Calculated properties

A hafnium atom occupying an yttrium lattice site in a sheet of Y$_2$CI$_2$ (1 in every 14 substituted) was studied in HISS (remark: doubtful), where its vacuum work function equals 4.32 eV.
A (010) slab of TiZrTe$_3$ (P2$_1$/m) (7.6 Å thick) was studied in DFT (PBEsol), where its vacuum work function equals 4.63 eV.
A (100) slab of Co$_5$V (Cmmm) (8.7 Å thick) was studied in DFT (PBEsol) (remark: doubtful), where its vacuum work function equals 4.71 eV.
The (11-20) surface of TiZnGa (P-6m2) (8.4 Å film) was studied in DFT (r2SCAN), where its vacuum work function equals 4.63 eV.
Within hybrid DFT (HSE06), a (10$\bar{1}$0) slab of InPdTi (P$\bar{6}$2m) (11.0 Å thick) (remark: doubtful) is found to have a vacuum work function of 4.26 eV.
A (10$\bar{1}$0) slab of PtRh$_2$Mn$_3$ (P$\bar{3}$m1) (11.1 Å thick) was studied in hybrid DFT (HSE06), where its vacuum work function equals 4.18 eV.
A (11$\bar{2}$0) slab of Cu$_2$NiPd (R$\bar{3}$m) (5.2 Å thick) was studied in hybrid DFT (HSE06) (remark: doubtful), where its vacuum work function equals 4.23 eV.
A (010) slab of ordered MoSi$_{0.5}$Ge$_{1.5}$ (Cm) (6.5 Å thick) was studied in DFT-LDA, where its vacuum work function equals 4.84 eV.
The (010) surface of MnCoGe (Pnma) (3.7 Å film) was studied in DFT-LDA, where its vacuum work function equals 4.21 eV.
Within rMGGAC, a (0001) film of Ga2PAs (about 13 Å thick) (remark: doubtful: the run may have ended in a false, metastable or unconverged electronic or spin state) is found to have a vacuum work function of 4.22 eV.
Within DFT (r2SCAN), the (110) surface of TaPtZn2 (P4mm) (6.0 Å film) is found to have a vacuum work function of 4.57 eV.
A (001) slab of CuPt$_2$ (I4/mmm) (11.2 Å thick) was studied in hybrid DFT (HSE06), where its vacuum work function equals 5.87 eV.
Within DFT (PBEsol), a (110) slab of ZnCuPtTa (F$\bar{4}$3m) (17.4 Å thick) is found to have a vacuum work function of 4.76 eV.
Within DFT (r2SCAN), a (11$\bar{2}$0) slab of Ni$_3$Co$_3$Fe (R3m) (6.1 Å thick) is found to have a vacuum work function of 4.27 eV.
An arsenic atom occupying a phosphorus lattice site in a sheet of AgP$_2$F$_{12}$ (1 in every 6 substituted) was studied in DFT (PBEsol), where its vacuum work function equals 9.34 eV.
A (110) slab of YMg$_2$Sr (P4/mmm) (5.6 Å thick) was studied in optB88-vdW, where its vacuum work function equals 2.33 eV.